Computed values

cubic PtTiSi in F-43m, no. 216; GGA-PBE; calculated smallest direct gap 1.738 eV
magnesium aluminate spinel, 10 GPa; GGA-PBE; calculated smallest direct gap 5.842 eV